Crystal; Space group; Method; Density of states within about 0.2 eV of the Fermi energy [states/eV per atom]; Spin polarisation near the Fermi level [%]; Largest on-site spin moment [μ_B]
Zr2VMnGe2; P-4m2, tetragonal; LDA; 0.620; 18.73; 1.497